First-principles data

According to DD-PBE0 on HSE06 geometries, the (C_{Al}–Mg_{Al}) defect complex in α-Al2O3 (charge +3, spin 3/2, about C1 symmetry, nucleus: O with 4 Al at 1.88 to 2.07 Å, 4.59 Å from the atom with the most spin) (remark: the ground state is unsure) has an isotropic ¹⁷O hyperfine constant A_iso of -12.3 MHz, an anisotropic ¹⁷O hyperfine coupling constant b (A∥ = a + 2b) of -12.7 MHz, a ¹⁷O NQCC of -2.08 MHz and an atomic spin population (Voronoi partitioning) of 0.220 electrons.